According to r2SCAN, the (101) surface of D022 NbPd3 (I4/mmm) (ending in Pd over Nb) has a work function of 4.49 eV. According to r²SCAN with HSE06 band edges, a nitrogen dopant on a sulfur site in Y<sub>2</sub>ZnS<sub>4</sub> (Pnma) (4c (0.41, 0.25, 0.27)) has a transition level above valence band (0/-1) of 0.38 eV and a transition level below conduction band (0/-1) of 3.00 eV.